Within RPBE + defect scattering theory, Pd2Si (dipalladium silicide) (P-62m) (remark: not checked against measurements; this defect holds the excess only above a site fraction of about 9e-04 at 400 °C; the crystal distorts easily, so it may depend on the cell; may not be converged with the cell's size; a host atom left its site as it relaxed; may depend on the cell's size) is found to have a Δρ₀ per at% excess Pd, with Pd substituting on the 2c Si sublattice, dilute limit of 51.4 μΩ-cm.